Calculated properties

ordered In0.5Ga0.5As0.5P0.5 (R3m) by r²SCAN+rVV10 -> computed energy gap 0.35 eV